gaseous SF⁻, singlet, anion of: sulfur monofluoride / ωB97X-D3(BJ) / R_S–F 1.717 Å
gaseous SF2Br, name: bromodifluorosulfur / ωB97X-D3(BJ) / sulfur–fluorine distance (centre to ligand) 1.682 Å / R_S–Br 2.160 Å / angle subtended at S by Br and F 90 degrees / F–S–F valence angle 162 degrees